formula; symmetry; functional; electron effective mass [m_0]
C15H8Cl4N2O; P-1; r2SCAN+rVV10; 15.00
Ag2PbSnCl6; R3; r2SCAN+rVV10; 1.60
BaSrAsI; R3m; r2SCAN+rVV10; 0.44
AgC2N3; Pnma; r2SCAN+rVV10; 0.77
Ca2TiSnSi2O10; P-1; r2SCAN meta-GGA; 5.30
Rb2TlRuCl6; I4/m; r2SCAN+rVV10; 2.10
OsHBrCl6; P1; r2SCAN+rVV10; 3.80
BaLaCuTe3; Pnma; r2SCAN+rVV10; 0.55
Rb2PbF4; Pbam; r2SCAN meta-GGA; 1.10
TlMnAs3S6; P31c; r2SCAN meta-GGA; 1.40
Ag2ZnSiTe4; I-42m; r2SCAN+rVV10; 0.12
Ba2ScUO6; Fm-3m; r2SCAN+U; 3.10